Calculated properties

Si [Fd-3m], decohesion at a (111) layer of bismuth atoms substituting for silicon, 1.95 Bi atoms/nm² (1 per 4 primitive surface cells), charge-neutral supercell, cleaved between atomic layers 2.36 Å apart / r2SCAN+rVV10 on r2SCAN geometries (remark: not checked against measurements; may depend on the slab's thickness; less certain, as the guest may lift the face's reconstruction) / change in the relaxed work of separation per Bi atom (its segregation energy from the crystal to the new surface, negative if it embrittles): -2.19 eV / relative change in the relaxed work of separation (from the pure crystal's): -20.8 % / relaxed work of separation (both faces together): 2.61 J/m²